Computed values

With PBEsol, we obtain for LiN3 (C2/m) a frequency of the lowest Γ-point optical mode (negative values denote imaginary frequencies) of 115.0 1/cm. With HSE06, we obtain for Ag6N2O6SeS (R3) a calculated energy gap of 2.27 eV. With PBEsol, we obtain for NaMg2AlS4 (I-42m) a frequency of the lowest Γ-point optical mode (negative values denote imaginary frequencies) of 107.1 1/cm, an orientationally averaged electronic relative permittivity ε_r,∞ of 4.134, a mean long-wavelength refractive index of 2.033 and a Δn (n_e − n_o) of 0.018. With HSE06, we obtain for WC-type MoN (remark: without LO-TO splitting) a highest-frequency Γ mode without LO–TO splitting of 531 1/cm. Calculations on AgCuF6 (R-3) with r2SCAN yield a V/N of 12.5 Å³ per atom. With PBEsol, we obtain for TiAuB (Cmcm) (on the lattice of TiCuB) (remark: without LO-TO splitting) a highest-frequency Γ mode without LO–TO splitting of 970 1/cm. With PBEsol, we obtain for Ag4Hf4Sc3Y (Cm) a V/N of 20.6 Å³ per atom. Calculations on WGe5C6 (C222) with v2-sregTM yield a D(E) averaged from about 0.4 eV below to about 0.4 eV above E_F of 0.328 states/eV per atom. Calculations on CaBa3N2O (P4/mmm) with SevenNet-0 (machine-learned potential) yield a frequency of the lowest Γ-point optical mode (negative values denote imaginary frequencies) of 26.33 1/cm. Calculations on TiZn6O8 (Fm-3m) with r2SCAN yield a calculated direct gap E_g,dir of 2.123 eV. With r2SCAN, we obtain for RuNi5Nb4Ti2 (I4mm) a calculated energy gap of 0.00 eV. With HSE06+D3(BJ), we obtain for Sn3S5Se (Cm) a bulk modulus B of 42 GPa. With HSE06+D3, we obtain for C3BrN (P21/m) an a-axis length of 5.205 Å, a b-axis lattice constant of 6.443 Å, a cell length c of 6.127 Å, a theoretical density of 2.106 g/cm^3, a mean nearest-neighbour distance of 1.300 Å and an interaxial angle β in the conventional cell of 94.34 degrees. With r2SCAN+D4, we obtain for Al4GaN5 (Immm) (-3.6% biaxial strain in the (001) plane) a static relative permittivity of 17.5. With PBEsol, we obtain for SnZn4SSe4 (R3m) a ΔH_f of -0.56 eV/atom. Calculations on RuMoVTa (P4mm) (+1.5% biaxial strain in (100), no Poisson relaxation) with HSE06 (remark: without LO-TO splitting) yield a highest-frequency Γ mode without LO–TO splitting of 320 1/cm.